Computed values

1. ferroelectric orthorhombic hafnium dioxide, aluminum at the hafnium position paired with nitrogen at the oxygen position, charge +1, spin 1/2, on the O site with 3 Hf at a mean 2.10 Å, about C1 symmetry, nucleus: Hf with 6 O at 2.03 to 2.20 Å and 1 N at 2.34 Å, 2.34 Å from the atom with the most spin: DD-PBE0 on HSE06 geometries (remark: the electron may be partly the host's own) net spin on the atom (in its Voronoi cell) -0.008 electrons
2. [Ir(C3H4N2)(OH)(H2O)4]2+ (solvent: water), octahedral, singlet, ligand bound by 1 ring N, protonated at ring N; ligand, in any protonation state: pyrazole: B3LYP-D4/C-PCM with no outer waters highest harmonic wavenumber 3784 cm-1
3. hydrogen-terminated diamond (001) (2×1) surface, neutral Ge atom on C's site, surface supercell of 1.01 nm²: r2SCAN+rVV10 mean length of the Ge atom's bonds to the host (in the ninth atomic layer) 1.77 Å
4. amorphous GeSe, reaction Ge-Ge + H2S → Ge-SH + H-Ge of one molecule with one Ge-Ge bond, at one 2.59 Å bond picked for a low transition state, with the attacked Ge bonded to 3 Se and 1 Ge, and the leaving Ge to 2 Se and 2 Ge at angles of 95°, 100° and 168° to the bond, with the molecule beside it, before it reacts: r2SCAN+rVV10 (remark: a learned potential made the glass) distance from the attacked Ge to the leaving Ge 2.60 Å, distance from the attacked Ge to the molecule's S 3.33 Å, distance from the molecule's S to the transferred H 1.35 Å, distance from the leaving Ge to the transferred H 3.12 Å
5. gaseous GaMe3(AsH3), name: (arsine)trimethylgallium: binary-encounter-Bethe (BEB) theory on G0W0 levels//ωB97X-D3(BJ) (remark: not checked against measurements) electron energy at the peak of the ionization cross section 68 eV
6. a-InGaO (In:Ga = 1:1), O atom (bonded to 1 In and 2 Ga at 1.85 to 2.16 Å), no defects, quench #8: r2SCAN with semicore states (remark: such values missed their lab check; a learned potential made the glass; the sign means little, as η is near 1) quadrupole coupling C_Q of ¹⁷O -4.61 MHz
7. product complex of the gas-phase reaction V(N(CH3)2)4 + SiH4 → V(N(CH3)2)3(SiH3) + HN(CH3)2 (silylation), spin-1/2 state: ωB97X-D3(BJ) H-N distance (bond that the reaction forms) 1.01 Å, H-N Mayer bond order (bond that the reaction forms) 0.94
8. MoSi2(110) surface step SiClF2(a) → SiF2(a) + Cl(a) (tetragonal phase, Mo/Si-terminated): harmonic transition-state theory on rev-vdW-DF2 (remark: this method missed its lab check on barriers) log10 of the forward rate constant in s⁻¹ (200 °C) 12.5, log10 of the forward rate constant in s⁻¹ (300 °C) 12.5, log10 of the forward rate constant in s⁻¹ (400 °C) 12.6, log10 of the backward rate constant in s⁻¹ (300 °C, per site at unit coverages) 12.1
9. α-cristobalite SiO2(101) with 4.9 single silanols per nm², reaction O-Mn(iPr-amd)* + H2 → O-MnH* + HiPr-amd (co-reactant's ligand exchange; following O-H* + Mn(iPr-amd)2 → O-Mn(iPr-amd)* + HiPr-amd; the grafted Mn is bonded to one O and one OH of the surface; iPr-amd = N,N'-diisopropylacetamidinato), 1.63 nm² cell: r2SCAN+rVV10 Bader charge of the reacting Mn atom at the transition state 1.38 e
10. low-density non-crystalline InGaZnO4 (mass density 5.53 g/cm³), Ga atom (bonded to 4 O; 3.51 Å from the defect) at two interstitial H from a split H2 (charge 0; as one H on metal and a hydroxyl; the metals nearest to either H are Zn at 1.6 Å, Ga at 2.4 Å, Zn at 2.5 Å, Ga at 2.6 Å and Zn at 2.7 Å): r2SCAN (remark: not checked against measurements; a learned potential made the glass; with the core hole its sign may differ) initial-state Ga 1s binding-energy shift (relative to its element's mean in the defect-free film) -0.15 eV, initial-state Ga 1s binding-energy shift (relative to the same atom without the defect) -0.10 eV
11. 4H-carborundum (space group P6_3mc), boron at the silicon position paired with magnesium at the silicon position, 4H polytype, charge -2, spin 1/2, on the quasi-cubic site of Si and the quasi-cubic site of Si, about C1 symmetry, nucleus: Si with 4 C at 1.87 to 1.91 Å, 1.88 Å from the atom with the most spin: PBEsol on HSE06 geometries (remark: the isotropic part lacks core polarization) isotropic ²⁹Si hyperfine coupling a 20.1 MHz, axial ²⁹Si hyperfine coupling b (A∥ = a + 2b) 0.63 MHz
12. pristine anatase TiO2(101), reaction Ti* + Htfac(g) → Ti(tfac)* + H* (on O) (tfac = trifluoroacetylacetonate) at a top Ti atom (originally bonded to 5 O), cell area 1.55 nm²: ωB97M-V//r2SCAN+rVV10 (remark: not checked against measurements) reaction energy of the ligand's uptake -1.55 eV
13. bixbyite indium sesquioxide, vanadium at the indium position, defect charge 0, spin quantum number 1, In lattice site coordinated to 6 O, ⟨d⟩ = 2.19 Å, point symmetry approx. C2: PBEsol on HSE06 geometries net spin on all the In atoms 0.16 electrons, net spin on all the O atoms 0.24 electrons, net spin on all the V atoms 1.60 electrons
14. a-GaZnO (Ga:Zn = 5:1), Ga atom (with a share of the trapped electrons; neighbours O at 1.88, 1.95 and 1.97 Å; nearest metal Ga at 2.41 Å; 2.88 Å from the defect) at interstitial H (charge -1; as a hydroxyl; nearest metals Ga at 2.5 Å, Zn at 2.5 Å, Ga at 2.6 Å, Ga at 2.7 Å and Ga at 2.9 Å): r2SCAN (remark: such values missed their lab check; a learned potential made the glass; metals trap two of the electrons) quadrupole coupling C_Q of ⁷¹Ga -25.9 MHz, field-gradient asymmetry η 0.52
15. a-InZnO (In:Zn = 1:5), In atom (neighbours O at 2.03, 2.05, 2.05 and 2.10 Å; nearest metal Zn at 2.95 Å), no defects, quench #6: HSE06 ΔSCF on r2SCAN geometries (remark: not checked against measurements; a learned potential made the glass) core-level In 3d binding-energy shift (relative to its element's mean in the defect-free film) 0.39 eV
16. hexagonal tungsten monocarbide (WC) (space group P-6m2), yttrium diffusing by the vacancy mechanism, occupying the W lattice site, associated with a missing W atom: optB86b-vdW on r2SCAN geometries (remark: not checked against measurements; may not be converged with the cell's size) solute-vacancy binding energy (positive if they attract) 1.39 eV
17. reaction MoO2(acac)2* → MoO2(CH3C(O)CHC(CH2)O)(acac)* + H* on Mo(321) precovered with 7.8 O per nm², 1.67 nm² cell, acac: acetylacetonate: harmonic transition-state theory on rev-vdW-DF2 (remark: this method missed its lab check on clean surfaces' barriers; may be too fast, as any rise to the separated fragments isn't counted) log10 of the forward rate constant in s⁻¹ (200 °C) 8.4, log10 of the forward rate constant in s⁻¹ (300 °C) 8.8, log10 of the forward rate constant in s⁻¹ (400 °C) 9.1, log10 of the reaction probability per collision from the gas (300 °C, if the layer doesn't block it) 0.0
18. tetragonal diplatinum silicide (Pt2Si) (space group I4/mmm), unsupported 0.2-nm-thick nanosheet with (112) faces, made, 1 atom thick, at 300 K, current in the [11-1] direction: PBEsol on rescaled r2SCAN geometries (remark: not checked against measurements) ballistic conductance per width 2.74 G₀/nm, ballistic conductance per cross-sectional area 1.05 ×10¹⁵ S/m², ratio to the bulk's ballistic conductance per area 1.29, ratio to the bulk's conductivity (at the same constant relaxation time) 1.23
19. amorphous multicomponent oxide with In, Ga and Zn cations in a mole ratio of 3:2:1, In atom (with a share of the trapped electrons; neighbours O at 2.15, 2.24 and 2.32 Å; nearest metal Ga at 2.67 Å; 4.01 Å from the defect) at interstitial H (charge -1; as a hydroxyl; nearest metals Ga at 2.4 Å, In at 2.7 Å, Ga at 2.8 Å, Ga at 3.0 Å and Ga at 3.0 Å): HSE06 ΔSCF on r2SCAN geometries (remark: not checked against measurements; a learned potential made the glass; metals trap two of the electrons, and in HSE06 such forms are almost never as stable as charge +1; without the cell's charged background, about 0.2 eV higher per unit of positive charge) core-level In 3d binding-energy shift (relative to its element's mean in the defect-free film) -0.39 eV
20. hexagonal lanthanum(III) oxide, strontium at the lanthanum position paired with hydrogen at an interstitial site, charge -1, spin 1/2, about Cs symmetry, nucleus: Sr with 7 O at 2.44 to 2.87 Å and 1 H at 2.71 Å, part of the defect, 2.71 Å from the atom with the most spin: r2SCAN on HSE06 geometries (remark: this charge is never the stable one; the isotropic part lacks core polarization) isotropic ⁸⁷Sr hyperfine coupling a 4.18 MHz, axial ⁸⁷Sr hyperfine coupling b (A∥ = a + 2b) -0.07 MHz
21. reaction Sc(MeCp)3* → Sc(cyclo[C(CH2)CHCHCHCH])(MeCp)2* + H* on Sc/Si-terminated ScSi(010) (axes c < a < b): harmonic transition-state theory on optB88-vdW//rev-vdW-DF2 (remark: the same calculation in rev-vdW-DF2 missed its lab check on barriers; an adsorbed state has a lower form, perhaps behind a barrier) log10 of the forward rate constant in s⁻¹ (200 °C) 4.4, log10 of the forward rate constant in s⁻¹ (300 °C) 5.9, log10 of the forward rate constant in s⁻¹ (400 °C) 6.9
22. zinc-blende gallium(III) arsenide (space group F-43m), sulfur at the arsenic position paired with a gallium monovacancy, charge 0, spin 1, about Cs symmetry, nucleus: As with 3 Ga at 2.44 to 2.47 Å, 3.61 Å from the atom with the most spin: r2SCAN on HSE06 geometries (remark: the ground state is unsure; the isotropic part lacks core polarization; in a test radical the isotropic part was over 25% off the all-electron value) isotropic ⁷⁵As hyperfine coupling a 234 MHz, axial ⁷⁵As hyperfine coupling b (A∥ = a + 2b) 39.4 MHz
23. a-InZnO (In:Zn = 1:3), H atom (of a hydroxyl; nearest O at 1.019 and 1.56 Å; its O has Zn at 2.06 Å (which has 4 O), In at 2.16 Å (5 O), In at 2.30 Å (6 O)) at interstitial H (charge +1; as a hydroxyl; nearest metals Zn at 2.3 Å, Zn at 2.4 Å, In at 2.6 Å, In at 2.8 Å and In at 2.9 Å): HSE06 on r2SCAN geometries (remark: such values missed their lab check, which had only other elements; a learned potential made the glass) quadrupole coupling C_Q of ²H 0.151 MHz, field-gradient asymmetry η 0.08
24. B-Nb2O5 (space group C2/c), La on Nb's site: r2SCAN with HSE06 band edges (remark: less sure for a partly filled d or f shell; the host's gap is unsure) transition level above valence band (0/-2) 1.74 eV, transition level below conduction band (0/-2) 2.32 eV
25. SiHI2 adsorbed on an IrSi(011) slab (axes b < a < c), Si-terminated and precovered with 5.1 F per nm², A = 1.57 nm²: rev-vdW-DF2 shortest bond from adsorbate I to surface Ir 2.75 Å, shortest bond from adsorbate Si to surface Ir 2.29 Å, longest I-Si bond length within the adsorbate 2.78 Å, Si-H bond length within the adsorbate 1.49 Å
26. a-GaZnO (Ga:Zn = 1:2), O atom (neighbours Zn at 1.97 Å (which has 4 O), Zn at 1.99 Å (4 O), Ga at 2.06 Å (5 O), Zn at 2.11 Å (5 O); 2.62 Å from the defect) at an O vacancy (charge +2; the missing O was bonded to 4 Zn; nearest metals Zn at 2.2 Å, Zn at 2.6 Å, Zn at 3.0 Å, Ga at 3.1 Å and Zn at 3.2 Å), 1 eV broadening applied, energy calibrant: measured ZnO peak: r2SCAN with a full core hole (remark: such values missed their lab check; a learned potential made the glass) onset of the O K-edge absorption (where the cross-section reaches 0.25 Mb) 532.06 eV, centroid of the O K-edge absorption (over 528 to 548 eV) 538.45 eV, peak energy of the O K-edge absorption (1st of 3 peaks) 534.2 eV, peak energy of the O K-edge absorption (2nd of 3 peaks) 538.5 eV, peak energy of the O K-edge absorption (3rd of 3 peaks) 544.5 eV
27. a shorted capacitor of wurtzite Al0.67Sc0.33N (0001) between Pd(001) electrodes, 8 cation planes thick, ordered alloy with zigzag chains of the rarer cation, fcc Pd strained to fit the film, abrupt single-domain model, at the interface that the polarization points away from: r2SCAN+rVV10 (remark: not checked against measurements; the electrode is strained by up to 6.7%; an electrode reconstructed) areal density of contacts from the film's Sc to the electrode's Pd 13.3 per nm², shortest length of contacts from the film's Sc to the electrode's Pd 2.72 Å, mean length of contacts from the film's Sc to the electrode's Pd 3.17 Å
28. bare θ-TaN(0001), ending in Ta, surface Ta atom (bonded to 3 N, and to N and Si of the adsorbate; 0.1 Å above the adsorbate-free surface's top heavy atom) beside reacted SiMe2(NMe2)2 (split into C4H12NSi (on Ta) and C2H6N (on Ta)), coverage 1.12 per nm²: r2SCAN ΔSCF on r2SCAN+rVV10 geometries (remark: its lab check passed, but had no case like this; the surface is metastable, as it has a lower form; other products may be lower) core-level Ta 4f7/2 binding-energy shift (relative to the substrate's own line) -0.71 eV, initial-state part of the Ta 4f7/2 shift (relative to the substrate's own line) -0.31 eV, final-state (screening) part of the Ta 4f7/2 shift (relative to the substrate's own line) -0.40 eV
29. hafnon (hafnium orthosilicate), tantalum at an interstitial site: DD-RSH-CAM (remark: this charge state isn't settled) distance from the Ta atom to its nearest neighbour, O (charge +5) 1.78 Å, distance from the Ta atom to its nearest neighbour, O (charge +4) 1.94 Å, distance from the Ta atom to its nearest neighbour, O (charge +3) 2.05 Å, distance from the Ta atom to its nearest neighbour, O (charge +2) 2.07 Å, distance from the Ta atom to its nearest neighbour, O (charge +1) 2.13 Å, distance from the Ta atom to its nearest neighbour, O (charge 0) 2.19 Å
30. tetragonal zirconium orthosilicate (ZrSiO4) (space group I4_1/amd), titanium at the silicon position: r2SCAN unpaired electrons (charge +2) 0.0, unpaired electrons (charge +1) 1, unpaired electrons (charge 0) 0.0, unpaired electrons (charge -1) 1
31. β-trisilicon tetranitride (space group P6_3/m), carbon at the nitrogen position paired with hydrogen at an interstitial site, N site in a shell of 3 Si, mean radius 1.74 Å, charge states -1 and -2 with net moments of 1 μB and 0 μB respectively, the -1 state being metastable: DD-r2SCAN (remark: one charge is never the lowest (negative U); the pair isn't bound at some charges; such values missed their lab check) relaxation energy (charge -1, from the geometry of charge -2) 1.50 eV, relaxation energy (charge -2, from the geometry of charge -1) 3.43 eV
32. cubic indium(III) phosphide (space group F-43m), sodium at the indium position, overall spin moment 0 μB when the defect charge is 0, 1 μB when it is -1: DD-r2SCAN (remark: the spin is unsure) mass-weighted displacement ΔQ between the charge states (0/-1) 11.22 amu^½ Å, largest displacement of an atom between the charge states (0/-1) 1.01 Å